According to rSCAN, MgScCH (space group P4/mmm) (remark: doubtful: it includes the strain energy of another functional's geometry) has a ΔEf of -0.44 eV per atom.
At the MACE-MPA-0 (machine-learned potential) level, Hf₃ZrO₈ (space group P1̄, No. 2) (P1̄ site ordering, fraction of unlike pairs = 46%) shows a ΔEf of -3.68 eV per atom.
At the DFT (LDA) level, AgCu2Al (space group R3m) (remark: doubtful: it includes the strain energy of another functional's geometry) shows a ΔEf of -0.09 eV per atom.
According to DFT (LDA), Zn₂PF (space group P6̄m2, No. 187) has a ΔEf of -0.88 eV per atom.
According to DFT (r2SCAN), Pb₂AlTaO₆ (space group P4/mmm, No. 123) has a ΔEf of -2.46 eV per atom.
According to PBE+rVV10L, LaNbO₄ (space group Pmn2₁, No. 31) (remark: doubtful: it includes the strain energy of another functional's geometry) has a ΔEf of -2.90 eV per atom.
According to PBE+D3(BJ), SrSnO3 (space group Imma) (remark: doubtful: it includes the strain energy of another functional's geometry) has a ΔEf of -2.33 eV per atom.
According to PET-OMAD-S (machine-learned potential), AlB₂N₂Sb (space group Cm, No. 8) has a ΔEf of -0.47 eV per atom.
According to revPBE, GaAlO₃ (space group I4/mcm, No. 140) (remark: doubtful: it includes the strain energy of another functional's geometry) has a ΔEf of -1.84 eV per atom.
At the SevenNet-l3i5+D3(BJ) (machine-learned potential) level, Na₂H₂OS (space group Pm, No. 6) (remark: doubtful: it relaxed to a cell whose proportions differ from the given one's by over 8%) shows a ΔEf of -1.04 eV per atom.
According to DFT (LDA), Ta₆WSi₇ (space group C2/m, No. 12) has a ΔEf of -0.15 eV per atom.
At the DFT-PBEsol level, Ga2AlAs3 (space group P63mc) shows a ΔEf of -0.35 eV per atom.
At the DFT-PBE level, Cu₂NCl (space group C2, No. 5) (remark: doubtful: it includes the strain energy of another functional's geometry) shows a ΔEf of 0.36 eV per atom.
At the PET-MAD-S 1.6 (machine-learned potential) level, BaBeS₄ (space group P2₁/c, No. 14) shows a ΔEf of -0.93 eV per atom.
According to revPBE, Zn₅SeTe₄ (space group C2/m, No. 12) has a ΔEf of -0.24 eV per atom.
According to DFT (r2SCAN), InGaAl2Sb4 (space group Cm) has a ΔEf of -0.24 eV per atom.
According to DFT-PBEsol, TlYGe₂N₄ (space group I4̄, No. 82) (remark: doubtful) has a ΔEf of -0.31 eV per atom.
According to DFT-PBEsol, HfTiGe2O8 (space group I-4) has a ΔEf of -2.55 eV per atom.
According to DFT-PBEsol, Ni₆BSi₂ (space group P6̄2m, No. 189) (remark: doubtful: it includes the strain energy of another functional's geometry) has a ΔEf of -0.54 eV per atom.
According to rev-vdW-DF2, HfCSi₂Te₈ (space group P3m1, No. 156) has a ΔEf of 0.72 eV per atom.
At the DFT (LDA) level, HfTi₂V₃N₆ (space group C2/m, No. 12) (remark: doubtful: it includes the strain energy of another functional's geometry) shows a ΔEf of -2.01 eV per atom.
According to DFT-PBE, ScB12 (space group Fm-3m) (remark: doubtful: it includes the strain energy of another functional's geometry) has a ΔEf of -0.21 eV per atom.
At the DFT-PBE level, HfZr₃S₈ (space group Pmm2, No. 25) shows a ΔEf of -1.32 eV per atom.
At the SevenNet-0 (machine-learned potential) level, Hf₂Nb₃N₅ (space group I4/mmm, No. 139) shows a ΔEf of -1.34 eV per atom.